{"formula": "Ti2HfCN2", "sg": "I4/mmm", "case": "neutral Ti vacancy, 30-atom cell", "xc": "GGA-PBEsol", "mean density of states in a window of roughly ±0.4 eV centred on EF [states/eV per atom]": 0.277}
{"formula": "rhombohedral SiSn", "sg": "R3m", "case": "P incorporated on the Si sublattice (PSi) (next to 4 Sn), doped with 6.25% phosphorus", "xc": "MS2", "mean density of states in a window of roughly ±0.4 eV centred on EF [states/eV per atom]": 0.175}
{"formula": "triclinic Zr2Br5Cl3", "sg": "P1", "xc": "TPSS", "remark": "doubtful: it includes the strain energy of another functional's geometry", "mixing enthalpy with respect to P2/c ZrCl4 and P2/c ZrBr4 [meV/atom]": 0.072}
{"formula": "tetragonal ZrGeSb", "sg": "P4/nmm", "xc": "DFT-LDA", "mean density of states in a window of roughly ±0.2 eV centred on EF [states/eV per atom]": 0.339}
{"formula": "hexagonal tungsten disulfide", "sg": "P63/mmc", "case": "sheet, 1 monolayer", "xc": "rev-vdW-DF2", "cleavage energy Ecl [J/m²]": 0.39}
{"formula": "orthorhombic In2NCl", "sg": "Pmn21", "xc": "PBE+D3(BJ)", "calculated bandgap energy [eV]": 1.09}
{"formula": "tetragonal TaWMo", "sg": "I4mm", "case": "(100) facet, slab thickness = 9.5 Å", "xc": "r2SCAN+rVV10", "E_surf [J/m²]": 4.23}
{"formula": "rhombohedral Ga5P3As2", "sg": "R3m", "case": "(11-20) facet, slab thickness = 7.8 Å", "xc": "revTPSS", "calculated Eg (direct) [eV]": 1.591, "expt.": "GaP0.6As0.4 (alloy, F-43m): smallest direct gap 2.16 eV (polycrystal, 1e+17 carriers per cm³, 300 K, electroreflectance)"}